DFT results

## AgAc₂O₄ (I4/mmm, no. 139)
r2SCAN+rVV10 results
total magnetic moment per atom: 0.00 Bohr magnetons per atom